Simulation summary

RPBE//r2SCAN+rVV10 run on Si(111), with one H on each top Si atom, etch step (*Si)2Si(OH)2 + H2O(g) → (*Si)Si(OH)3 + *SiH (H2O breaking the Si-Si back bond; once the site has reacted with 1 H2O), 1.15 nm² cell (remark: r2SCAN+rVV10 missed its lab check on barriers) finished: activation barrier (from the adsorbed state) = 1.57 eV, transition-state energy (relative to the separated reactants) = 1.34 eV, reverse barrier = 1.53 eV
RPBE//r2SCAN+rVV10 run on clean, OH-free siloxane surface of α-quartz SiO2(0001), reaction MeOH → OMe* + H* (dissociative adsorption), lateral cell size 1.44 nm² (remark: r2SCAN+rVV10 missed its lab check on barriers; a higher saddle may lie on the way; may be largely strain; the saddle covers only part of the step; the saddle may be that of another motion) finished: activation barrier (from the adsorbed state) = 2.16 eV, transition-state energy (relative to the separated reactants) = 2.23 eV
rev-vdW-DF2//r2SCAN+rVV10 run on otherwise H-passivated Si(001)-2×1 surface, reaction SiH3CH3(g) → SiH3* + CH3* (dissociative adsorption) at the two atoms of one dimer (bare Ge and bare Ge), lateral cell area of 2.36 nm² (remark: r2SCAN+rVV10 missed its lab check on barriers) finished: activation barrier (from the adsorbed state) = 1.46 eV, transition-state energy (relative to the separated reactants) = 1.01 eV, reverse barrier = 2.47 eV, overall barrier (largest rise from any state to a later one) = 1.46 eV
optB88-vdW//r2SCAN+rVV10 run on amorphous Si3N4 with surface densities of 4.3 NH2 and 4.3 NH per nm², reaction RuCpEt(CO)2 → RuC9H10O2* (in which the surface's Si-N bond parts; RuCpEt(CO)2 = dicarbonyl(cyclopentadienyl)(ethyl)ruthenium), slab cell with a surface area of 1.16 nm² (remark: r2SCAN+rVV10 missed its lab check on barriers; its edge-sharing tetrahedra may be unusually reactive; one patch of a glass that a learned potential made; the slab has a lower form) finished: activation barrier (from the adsorbed state) = 1.16 eV, transition-state energy (relative to the separated reactants) = 0.23 eV